Computed values

formula	space group	functional	result
InGaNAs	P3m1, no. 156	PET-OMAD-S (machine-learned potential)	minimum optical phonon frequency ω_min at the Γ point (imaginary modes negative) 65.16 cm⁻¹
HfZr₂N₃	P3̄m1, no. 164	PET-OMat-S (machine-learned potential)	minimum optical phonon frequency ω_min at the Γ point (imaginary modes negative) 111.3 cm⁻¹
FeNi₂	I4/mmm, no. 139	PBE	minimum optical phonon frequency ω_min at the Γ point (imaginary modes negative) 172.6 cm⁻¹
Al₃P₂As	Pmn2₁, no. 31	PBE	minimum optical phonon frequency ω_min at the Γ point (imaginary modes negative) 80.28 cm⁻¹; ⟨ε∞⟩ 8.589
In₂GaSe₃	P1, no. 1	PET-MAD-S 1.6+D3(BJ) (machine-learned potential)	minimum optical phonon frequency ω_min at the Γ point (imaginary modes negative) 42.12 cm⁻¹
NiIn₂	I4/mcm, no. 140	PBE	minimum optical phonon frequency ω_min at the Γ point (imaginary modes negative) 81.18 cm⁻¹
ScAlO₃	C2/m, no. 12	rigid-ion Morse (force field)	minimum optical phonon frequency ω_min at the Γ point (imaginary modes negative) 118.3 cm⁻¹
Cd₅S₃SeTe	R3m, no. 160	PET-OMat-S (machine-learned potential)	minimum optical phonon frequency ω_min at the Γ point (imaginary modes negative) 21.16 cm⁻¹
HfZrCN	P3m1, no. 156	PET-MAD-S 1.6 (machine-learned potential)	minimum optical phonon frequency ω_min at the Γ point (imaginary modes negative) 151.5 cm⁻¹
TlSbPBr	R3m, no. 160	PET-OMat-S (machine-learned potential)	minimum optical phonon frequency ω_min at the Γ point (imaginary modes negative) 34.53 cm⁻¹
TiAlO₃	R3c, no. 161	PBEsol	minimum optical phonon frequency ω_min at the Γ point (imaginary modes negative) 204.8 cm⁻¹
PtNi₃Al₄	Cmmm, no. 65	PBEsol	minimum optical phonon frequency ω_min at the Γ point (imaginary modes negative) 98.64 cm⁻¹